{"formula": "SiO₂(101) surface (α-cristobalite) bearing 4.9 OH/nm² as single silanols", "case": "reaction O-W(NtBu)2(NMe2)* + OH → O-W(NtBu)2(OH)* + NMe2 (ligand's substitution by a radical; following O-H* + W(NtBu)2(NMe2)2 → O-W(NtBu)2(NMe2)* + HNMe2; the grafted W is bonded to one O of the surface), 1.63 nm² surface cell", "xc": "r²SCAN+rVV10", "transition-state interatomic distance of the W–O bond made in the reaction [Å]": 1.92, "d(W–N) at the TS (bond cleaved) [Å]": 3.14, "lower bound on the imaginary vibrational wavenumber of the transition state [1/cm]": 95}